We ran PBEsol on Co4GeSi3 [R3] (-3% biaxial strain in the (10-10) plane) and found that its c-axis length is 7.481 Å, its calculated density is 7.750 g/cc, its average nearest-neighbor distance is 2.275 Å, its shortest Ge nearest-neighbour distance is 2.293 Å, its d_max from Ge to its first coordination shell is 2.788 Å and its out-of-plane strain ε_⊥ for the (10-10) orientation is 2.626 %.
We ran PBE on C₃Pb₃Si₂ [P3m1, trigonal] (with the lattice vectors of Ge₃Si₂C₃) and found that its N(E) within ~0.2 eV of E_F is 0.159 states/eV per atom.
When CPbSiSn [R3m, rhombohedral] (+0.75% [1-100]/[0001] shear strain) is calculated with r2SCAN+rVV10, the average nearest-neighbor distance is 2.229 Å, the shortest C nearest-neighbour distance is 1.904 Å and the d_max from C to its first coordination shell is 1.905 Å.
We ran GFN1-xTB (tight binding) on ordered Sn₀.₂₅Ge₀.₇₅ [R3m, rhombohedral] ((0001) plane strained biaxially by -1%) and found that its total energy per atom referenced to zero strain is 1.907 meV atom⁻¹ and its average of the two in-plane principal stresses (tension taken as positive) is -1.124 GPa.
When GeO₅W [Pm, monoclinic] (with the lattice vectors of SnWO₅) is calculated with PBE (remark: doubtful), the N(E) within ~0.2 eV of E_F is 0.050 states/eV per atom.
We ran PBE on Ta3Ga2 [P4/mbm] (+2% biaxial strain in the (110) plane) and found that its a-axis lattice constant is 6.924 Å, its c-axis length is 3.585 Å, its calculated density is 13.19 g/cc, its average nearest-neighbor distance is 2.589 Å, its shortest Ta nearest-neighbour distance is 2.624 Å and its d_max from Ta to its first coordination shell is 2.791 Å.
We ran HSE06@PBE on ordered In₄Ge₀.₅Si₀.₅O₈ [P-1, triclinic] (at 6 gigapascals) and found that its calculated min. direct gap is 2.938 eV.
When MnVN2Br2 [P-6m2] is calculated with r2SCAN, the net magnetization is 0.97 μ_B/atom.
We ran r2SCAN on BiSbSeTe₂ [Imm2, orthorhombic] and found that its N(E) within ~0.2 eV of E_F is 0.610 states/eV per atom.
We ran r2SCAN on Al₂RhRu₃Ti₂ [P4/mmm, tetragonal] ((001) plane strained biaxially by +2%) and found that its out-of-plane strain ε_⊥ for the (001) orientation is -1.168 %.
We ran PBEsol on CuAu-ordered InGaP2 [P-4m2] (+1.5% uniaxial strain along [110], other dimensions held) and found that its min. optical phonon freq. at Γ (imag. as negative) is 80.48 cm-1.
We ran PBE on a 2D slab of ReS₄Ta and found that its electron affinity χ is 4.34 eV.